First-principles data

r2SCAN+U shifted to the HSE06 gap gives BaFeO2Br (C2/m, no. 12) a refractive index at 589 nm (nearly perpendicular to the ab plane) of 1.87, a refractive index at 589 nm (at 43° from a) of 1.99 and a refractive index at 589 nm (at 43° from b) of 2.01. DFT (r2SCAN) gives Ca3La2Ru2 intermetallic (C2/m, no. 12) an electrons per atom (filled shells, La 5d) of 2.4, a band centre from the Fermi level (filled shells, La 5d) of -1.71 eV, an electrons per atom (filled shells, La 4f) of 0.3, a band centre from the Fermi level (filled shells, La 4f) of -1.49 eV, an electrons per atom (filled shells, Ru 4d) of 7.7 and a band centre from the Fermi level (filled shells, Ru 4d) of -1.66 eV.